Calculated properties

| formula | space group | system | functional | remark | result |
|---|---|---|---|---|---|
| monoclinic (P21/c) Hf0.5Zr0.5O2 with Gd on 6.25% of the cation sites and compensating vacancies on 1.56% of the O sites | - | stress-free, one quasi-random Hf15Zr15Gd2O63 cell | HSE | - | average low-frequency dielectric constant at constant strain 18.0; lowest principal static dielectric constant at constant strain 15.6; intermediate principal static κ at fixed strain 18.4; maximum principal value of the clamped static dielectric tensor (constant strain) 20.0 |
| clean TiN(100) | - | reaction RuO4 → RuO3* + O* at a full inhibitor layer of trimethoxy(propyl)silane (bound by Si(nPr)(OMe)3 → SiC5H13O2* + CH3O*; 1.7 per nm²), 1.78 nm² supercell, gas pressure 10 Pa | transition-state theory on rev-vdW-DF2//r²SCAN+rVV10 | not checked against measurements; an unconfirmed saddle; other bonds change too; with estimated vibrations | log10 of the net rate per site in s⁻¹ at 150 °C, for this reaction in the absence of competing ones 4.3; log10 of the net rate per site in s⁻¹ at 250 °C, for this reaction in the absence of competing ones 4.3; log10 of the net rate per site in s⁻¹ at 350 °C, for this reaction in the absence of competing ones 4.2 |
| β-Si₃N₄(0001) surface terminated with 6.0 NH₂ and 6.0 NH per nm² | - | gain peak (mostly the antisymmetric Si-N stretch of N bonded to Hf and two Si) in the infrared difference spectrum (after less before, reacting groups only, field normal to the surface, 20 cm-1 line width) of the step N-H* + Hf(OMe)4 → N-Hf(OMe)3* + MeOH, supercell cross-section 1.5 nm² | r²SCAN+rVV10 | not checked against measurements; the product may have lower forms | IR band strength gained per cell, quoted for a single line with the same peak height 52 km/mol |
| thermal ALD Ru (surface: Ru(0001), pulse order: RuCp2, O₃, H₂) | - | doses: 10 Pa for 2 s then 100 Pa for 10 s then 100 Pa for 10 s, with 5 s purges | a mean-field microkinetic model on rev-vdW-DF2 (worse than guessing on published processes) | this model missed its lab check; the model has no sink for the precursor's carbon, so any that stays limits growth; no growth of Ru, with solid RuO2 favoured; that may be false, as this functional puts deposition too far uphill | net number of Ru atoms deposited per unit area per cycle at 100 °C 0.00 atoms/nm² |
| gaseous Ni(CO)3(CNMe) | - | name: tricarbonyl(methyl isocyanide)nickel | ωB97M-V//ωB97X-D3(BJ) | not checked against measurements; the double hybrid and the other functionals disagree; the ion is at best metastable | anion vertical detachment energy 0.88 eV |
| the gas-phase dissociation Cu(acac)(NCMe) → Cu(acac) + MeCN | - | NCMe: acetonitrile, acac: acetylacetonato | r²SCAN-D4//ωB97X-D3(BJ) | not checked against measurements | dissociation energy at 0 K 1.48 eV |
| H-terminated InP(001)-(2×2) | - | reaction GaCH3(g) + H* → GaH(CH3)* (insertion in a surface bond) at a surface P atom, one H adsorbed on each dimer, 1.39 nm² slab cell | r²SCAN+rVV10 | - | zero-point correction to Ea from the adsorbed state -0.07 eV; zero-point energy correction to the transition-state energy relative to the separated reactants -0.03 eV; zero-point energy correction to the adsorption energy before reaction 0.04 eV; zero-point vibrational energy (ZPVE) correction to the reaction energy of the product relative to the separated reactants 0.05 eV |
| the reaction CHC(O)O* → CO2* + CH* on Rh(111) | - | - | r²SCAN+rVV10//rev-vdW-DF2 | the same calculation in rev-vdW-DF2 missed its lab check; the slab's lower magnetic state isn't used | barrier height from the adsorbed reactant to the transition state 0.36 eV |
| Y-doped polar orthorhombic ZrO₂ (Pca2₁) with Y on 6.25% of cation sites and charge-compensating vacancies on 1.56% of O sites | - | ε = -1% (biaxial), (001) film, Zr₃₀Y₂O₆₃ SQS supercell, uniform P reversal, oxygen moving across the cation planes via a Pbcm structure | DFT-LDA | the same calculation in r2SCAN+rVV10 missed its lab check; real films switch at far lower fields | Ec (intrinsic, max. path slope, forward) 17.3 MV/cm; intrinsic coercive field from max. dE/dP along the path, backward switching 16.4 MV/cm |
| NiAl | Pm3̄m | point defect Ge_Ni | GGA-PBEsol | not checked against measurements | defect formation energy relative to the lowest-energy Ge site at the Ni-rich limit where a native defect becomes spontaneous 2.44 eV; defect formation energy relative to the lowest-energy Ge site at the Al-rich limit where a native defect becomes spontaneous 0.44 eV; formation energy relative to the most stable Ge site, at the midpoint of the chemical potential range 1.44 eV |
| gaseous MoF4(OH) | - | name: tetrafluoro(hydroxo)molybdenum | B2GP-PLYP-D3(BJ)//ωB97X-D3(BJ) | not checked against measurements | VIE 9.84 eV; vertical electron affinity 2.20 eV; adiabatic electron affinity 2.88 eV; anion vertical detachment energy 3.42 eV |
| Cu | Fm3̄m | substitutional Fe (Cu site) at the 1/2⟨110⟩ dislocation of 60° character, b = 1/2⟨110⟩, line direction ⟨110⟩, slip plane (111), defect spacing of 7.6 Å along the line | RPBE on PBEsol geometries | the same calculation in r2SCAN missed its lab check; only the best place tried, as it's hardly bound or is repelled | defect–dislocation interaction energy, with attraction counted as positive 0.02 eV |
| loss of one Cl atom from adsorbed MoOCl₄ to the Mo(110) surface, leaving MoOCl₃* and Cl*, at a C₂H₅ precoverage of 3.6 per nm² | - | cell cross-section 1.12 nm^2 | RPBE//rev-vdW-DF2 | the layer rearranges into a higher form than its reference, and a lower one may exist; an adsorbed state may be short-lived; it may split as it lands; the top lies below the separated reactants or products | barrier height from the adsorbed reactant to the transition state -0.01 eV |
| O vacancy in amorphous In–Ga–O with a cation ratio In:Ga of 3:1 | - | average of all samples | r²SCAN | a learned potential made the glass; not checked against measurements; the RPA puts such levels lower in energy; some of its traps are shallow in r2SCAN, and may ionise in a larger cell | (+2/0) charge transition level below the conduction band minimum, between the most stable site of each charge state -0.66 eV |
| GaN(0001) with 0.75 ML OH and 0.25 ML H₂O together capping every top Ga atom | - | O atom (in ClMoO2; bonded to Mo; accepting an H bond from O; one of 2 alike) of the adsorbed product of the step O-H* + MoO2Cl2 → O-MoO2Cl* + HCl, adsorbed at a surface density of 0.95 × 10¹⁴ per cm² | r²SCAN+rVV10 | the slab has an unscreened polarization field; the surface is metastable, as it has a lower form; the product may have lower forms | O–Mo bond length 1.72 Å; acceptor···H separation in the H bond accepted from O–H 1.70 Å; height h above the top non-H atom of the adsorbate-free slab 2.0 Å |
| monoclinic ZrO₂ | P2₁/c | point defect Ti_Zr, charge 0, atom: O with 1 Ti at 1.88 Å and 2 Zr at 2.14 to 2.21 Å, 1.9 Å from the defect | HSE06 ΔSCF on r²SCAN geometries | such values missed their lab check | O 1s BE shift referenced to the same crystallographic site in the pristine host 0.16 eV; O 1s XPS chemical shift vs. the mean of all oxygen sites in the defect-free crystal -0.09 eV |
| amorphous indium gallium zinc oxide with an atomic ratio of In:Ga:Zn = 1:1:2 | - | Zn atom (neighbours O at 1.88, 1.91 and 2.00 Å; H at 1.80 Å; nearest metal In at 3.05 Å; 1.8 Å from the defect) at an O vacancy holding two H (charge +2; as one H on metal and a hydroxyl; the missing O was bonded to 1 In, 1 Ga and 2 Zn; nearest metals In at 2.0 Å, Zn at 2.2 Å, Zn at 2.4 Å, Ga at 2.6 Å and Zn at 3.5 Å) | r²SCAN ΔSCF | not checked against measurements; a learned potential made the glass; includes a lasting rearrangement of the glass; without the cell's charged background, about 0.2 eV higher per unit of positive charge | zinc 2p core-level binding energy minus its mean value in the film without defects 0.50 eV |
| Ni adatom on free-standing O-doped 1H-WSe₂ monolayer (one upper-face Se replaced by O) | - | adsorption from the upper side, 81 sheet atoms per supercell | r²SCAN+rVV10 | - | ε_HOMO relative to E_vac on the atom's side -4.89 eV; LUMO energy relative to the vacuum level on the atom's side -3.60 eV |
| amorphous indium gallium zinc oxide with an atomic ratio of In:Ga:Zn = 2:1:1 | - | O atom (bonded to 3 In and 1 Ga at 2.05 to 2.31 Å), quenched structure 1, no defects | HSE06 on r²SCAN geometries | such values missed their lab check; a learned potential made the glass | nuclear quadrupole coupling constant C_Q of ¹⁷O -2.85 MHz |
| α-cristobalite SiO2(101) with 2.4 OSiMe3 and 2.4 OH per nm² | - | band of the antisymmetric Si-O stretch of O bonded to two Si (the higher in wavenumber of 2 such; one mode per cell), 1.6 nm² cell | GGA-PBEsol | one of several forms of this termination | average interatomic distance in the bonds that stretch 1.632 Å |
| amorphous indium gallium zinc oxide with an atomic ratio of In:Ga:Zn = 5:1:6 | - | O atom (bonded to 4 Zn; 3.01 Å from the defect) at interstitial H (charge -1; as a hydroxyl; nearest metals In at 2.6 Å, Zn at 2.6 Å, In at 2.7 Å, Zn at 2.7 Å and In at 2.8 Å) | LAK on r²SCAN geometries | such values missed their lab check; a learned potential made the glass; the structure isn't a minimum in HSE06; it may ionize in a larger cell; metals trap two of the electrons, and in HSE06 such forms are almost never as stable as charge +1 | nuclear quadrupole coupling constant C_Q of ¹⁷O -2.48 MHz |
| amorphous In-Ga-Zn oxide (In:Ga:Zn = 1:3:6) | - | O atom (bonded to 1 Ga and 2 Zn; 2.81 Å from the defect) at an O vacancy (charge 0; the missing O was bonded to 1 Ga and 2 Zn; nearest metals Zn at 1.6 Å, Ga at 1.6 Å, Zn at 2.2 Å, Zn at 2.6 Å and Ga at 3.3 Å) | r²SCAN | such values missed their lab check; a learned potential made the glass | nuclear quadrupole coupling constant C_Q of ¹⁷O 4.23 MHz; asymmetry parameter of the nuclear quadrupole interaction 0.51 |
| neutral Ar atom interacting with a neutral Tc atom in vacuum | - | lowest state found, impact parameter b = 0, vs. Ecm | scalar-relativistic LDA | not checked against measurements | distance of closest approach at 1 eV 2.102 Å; distance of closest approach at 3 eV 1.840 Å; distance of closest approach at 10 eV 1.573 Å; distance of closest approach at 30 eV 1.315 Å; distance of closest approach at 100 eV 1.031 Å; distance of closest approach at 300 eV 0.801 Å |
| second transition state in the aqueous cleavage of the Zn-O bond of Zn(OH)(H2O)2-OGa(OH)2(H2O) (a cluster model of an oxide of In, Ga, Zn or Sn, such as IGZO or ITO) by oxalic acid | - | 3 further explicit waters, etchant at 1 mol/L, a path on which the metal first binds the new group; at this point: Zn-O forms | B3LYP-D4/C-PCM | - | Zn–O_LG distance (LG: leaving group) 2.018 Å; modulus of the imaginary frequency ωi 32 cm^-1; interatomic distance r(Zn-O) for the developing bond 2.877 Å; angle θ between the incipient bond and the bond to the leaving group (LG) 73 ° |